First-principles data

| Formula | Symmetry | Case | Theory | Remark | Result |
|---|---|---|---|---|---|
| Zr5P2Se4 | C2/m | neutral Zr vacancy (site 2 of 3), 33-atom cell, from the pure elements | r2SCAN+D3(BJ) | - | E_form 2.45 eV |
| BaPtZn | P63/mmc | - | optB88-vdW | doubtful: it includes the strain energy of another functional's geometry | formation energy -0.79 eV atom⁻¹ |
| WPt6Ni | P4/mmm, tetragonal | - | HSE06 | - | average DOS within approximately ±0.4 eV of the Fermi level 0.465 states/eV per atom; degree of spin polarisation around E_F -16.22 %; largest atomic spin magnetic moment 1.035 μB |
| (100) TiBi2 surface | Fddd, orthorhombic | 5.7 Å film | r2SCAN+SOC | doubtful: it includes the strain energy of another functional's geometry | surface energy 0.48 J/m² |
| 6H-BaFeO3 | P6_3/mmc, hexagonal | lead-on-iron substitution (site 2 of 2), 1 in 6 | WC | - | average DOS within approximately ±0.4 eV of the Fermi level 0.206 states/eV per atom; degree of spin polarisation around E_F -57.56 %; total magnetic moment per cell 17.97 μB; largest atomic spin magnetic moment 3.652 μB |
| Na2PtSe2 | Cmc2_1, orthorhombic | lead-on-sodium substitution (8-fold site), 1 in 12 | MS1 | - | calculated widest band gap in the vicinity of the Fermi level 1.129 eV; calculated energy of the lowest unoccupied state relative to the highest occupied state 0.000 eV |
| MgV2O2F8 | C2/m | - | rVV10 | without LO-TO splitting | maximum zone-center phonon frequency (no LO-TO splitting) 1073 cm^-1 |
| YScPd | Pnma | (001) surface, 12.5 Å film | HSE06 | doubtful: it includes the strain energy of another functional's geometry | surface energy 1.21 J/m² |
| (100) CdVO3 surface | Pnma, orthorhombic | 7.1 Å film | r2SCAN+D3(BJ) | - | total magnetic moment per atom 0.20 μ_B/atom |
| (010) TiCu2 surface | Cmcm, orthorhombic | 4.5 Å film | SCAN+rVV10 | - | average DOS within approximately ±0.4 eV of the Fermi level 0.674 states/eV per atom |
| Lu3NiGa2In2Ge | Amm2 | - | PBEsol | - | formation energy -0.58 eV atom⁻¹ |
| Pd5Au2Ag | Pbam, orthorhombic | cadmium-on-silver substitution, 1 in 4 | r2SCAN+SOC | doubtful: it includes the strain energy of another functional's geometry | ΔE_sub -1.02 eV |
| (110) CoPt2 surface | I4_1/amd, tetragonal | 4.0 Å film | PBEsol | - | total magnetic moment per atom 0.99 μ_B/atom |
| Ca2CuFeO3S | P4/nmm, tetragonal | - | PBEsol | doubtful: a reported test of magnetic order or of stability may not show what is said of it | total magnetic moment per atom 0.48 μ_B/atom |
| CaTl2PbBr6 | R3 | - | TPSS | - | V/N 38.1 A^3/atom |
| HfPtSe2Te2 | Cm, monoclinic | 2D sheet, 1 layer | r2SCAN+D3(BJ)-ATM | - | calculated band-gap energy 0.36 eV |